At the HSE06 level, K2Ca2Si2O7 (P-31m) shows a calculated Eg of 6.61 eV.

When PdSbSe (phase not stated) is measured, the band gap is 0 eV (a metal, no gap). According to r2SCAN, PdSbSe (P213) has a calculated Eg of 0.00 eV.